DFT results

* C2H6Br5SeTa (Cmc21, no. 36): PET-MAD-S 1.6+D3(BJ) (machine-learned potential) formation energy -0.6 eV per atom
* Cl6 In2 La1 Tl1 (R3, no. 146): DFT (PBEsol) elastic constant C33 11.12 GPa, elastic constant C44 4.59 GPa, Poisson's ratio (Hill average) 0.404, transverse speed of sound in a polycrystal 0.865 km/s, elastic Debye temperature 89.87 K
* Al1 In1 O6 W1 (P-31c, no. 163), ε_biax = -1.2% in the (11-20) plane: DFT (PBEsol) electron effective mass 0.98 electron masses
* Sc4RuNi (I422), at 4 GPa: r2SCAN meta-GGA bulk modulus 109 GPa
* Al1 In1 P2 (P3m1, no. 156): r2SCAN meta-GGA electron effective mass 0.36 electron masses
* MoMnAs (P4/nmm), +3% uniaxial strain along [100]: DFT (PBEsol) lattice constant c 6.336 Å, density 8.289 g/cm³, mean distance to the nearest neighbour 2.508 Å, shortest distance from Mn to its first shell of neighbours 2.450 Å, longest distance from Mn to its first shell of neighbours 2.809 Å, mean transverse strain -1.273 %
* As2 Ca3 Cu3 Sb1 (P-62m, no. 189): MACE-MPA-0 (machine-learned potential) formation energy -0.7 eV per atom
* MgZnGa2Al2O8 (Imm2): DFT (PBEsol) electron effective mass 0.30 electron masses
* Cd1 P2 Si1 (I-42d, no. 122), under uniaxial strain of -2.4% in the [110] direction: DFT (PBEsol) volume 21 Å³ per atom
* Mg2 Mn4 S1 Se4 Te1 (Cm, no. 8): PBEsol+SOC largest spin moment on one atom 4.322 μB, largest orbital moment on one atom, in size 0.010 μB
* Ir5 Ni1 (Amm2, no. 38), under 8 GPa pressure: r2SCAN meta-GGA lattice constant a 4.337 Å, lattice constant b 2.700 Å, lattice constant c 13.85 Å, density 20.88 g/cm³, mean distance to the nearest neighbour 2.629 Å, shortest distance from Ir to its first shell of neighbours 2.607 Å
* Al1 Ga2 Gd1 Ni4 (R-3m, no. 166): SevenNet-0 (machine-learned potential) (remark: without LO-TO splitting) highest zone-center phonon 356 cm⁻¹
* Ca1 O3 Sb1 (R-3, no. 148): r2SCAN meta-GGA formation energy -2.2 eV per atom
* Al2 C2 Ta1 (Immm, no. 71): r2SCAN+SOC volume 12 Å³ per atom
* Mg2SnSe4 (Cmc21): MACE-MPA-0 (machine-learned potential) shear modulus (Hill average) 19.71 GPa, Young's modulus (Hill average) 50.08 GPa, Poisson's ratio (Hill average) 0.271, longitudinal speed of sound in a polycrystal 3.652 km/s, transverse speed of sound in a polycrystal 2.048 km/s, elastic Debye temperature 234.0 K
* Cd1 Mn2 Ti1 (P4/mmm, no. 123): DFT (PBEsol) (remark: doubtful) volume 14 Å³ per atom
* MnSnSe4 (P2/m), spins up-up-down-down: HSE06 hybrid DFT magnetic moment 0.0 μB per atom
* Ca2 Mg5 Si3 (P4mm, no. 99): PET-MAD-S 1.6 (machine-learned potential) shear modulus (Hill average) 33.52 GPa, Young's modulus (Hill average) 81.49 GPa, elastic constant C11 91.59 GPa, elastic constant C12 17.78 GPa, elastic constant C13 27.25 GPa, elastic constant C33 104.4 GPa
* Th2NiSnN2As2 (P-4m2): rSCAN density of states within about 0.2 eV of the Fermi level 0.152 states/eV per atom
* Ge1 La4 Si3 (Pmm2, no. 25), ε_biax = +0.75% in the (001) plane: r2SCAN+SOC density of states within about 0.2 eV of the Fermi level 0.856 states/eV per atom
* C23H11F5Se2S2 (P-1, no. 2): r2SCAN+D3(BJ) formation energy -0.2 eV per atom
* Bi1 K1 Mg2 Rb1 Sb1 (Amm2, no. 38): r2SCAN meta-GGA (remark: doubtful: it includes the strain energy of another functional's geometry) energy relative to the Imm2 order -0.210 meV/atom
* BaMgSeSO8 (R3), at 5 GPa: DD-RSH-CAM calculated band gap 9.3 eV
* Al1 Pd1 Sn1 (R3m, no. 160): DFT (PBEsol) density of states within about 0.2 eV of the Fermi level 0.392 states/eV per atom, mean Fermi velocity 7.034 10⁵ m/s
* CaIrO3-type MgSiO3, under uniaxial strain of +1.2% in the [100] direction: DFT-LDA calculated smallest direct gap 4.898 eV; vs measured: unstrained MgSiO3 (enstatite, Pbca): band gap 8.8 eV (300 K, normal-incidence specular reflectance)
* Pt5PbGe (P4/mmm): DFT (PBEsol) elastic constant C33 276.8 GPa, elastic constant C44 62.18 GPa, Poisson's ratio (Hill average) 0.358, longitudinal speed of sound in a polycrystal 4.022 km/s, transverse speed of sound in a polycrystal 1.893 km/s, elastic Debye temperature 248.6 K
* C1 N3 Nb2 Ta2 (Cm, no. 8), under uniaxial strain of -1% in the [100] direction: SevenNet-l3i5 (machine-learned potential) energy relative to the unstrained cell 1.340 meV/atom, uniaxial stress, positive in tension -3.873 GPa
* Ba1 Ge2 Y1 (Cmcm, no. 63): HSE12s density of states within about 0.2 eV of the Fermi level 0.666 states/eV per atom
* Ag2 Al1 Cl6 Fe1 I2 (P1, no. 1), ferromagnetically ordered: PBEsol+U largest spin moment on one atom 4.079 μB
* Pt2 Ta1 Te6 (C2/m, no. 12): TPSS density of states within about 0.2 eV of the Fermi level 0.615 states/eV per atom
* ZrTa2SnSe8 (P2/m), -1% uniaxial strain along [010]: r2SCAN+rVV10 volume 25 Å³ per atom
* Cd3 Mg2 Se3 Te2 (R3m, no. 160), ε_biax = -3% in the (10-10) plane: HSE06 hybrid DFT calculated smallest direct gap 1.136 eV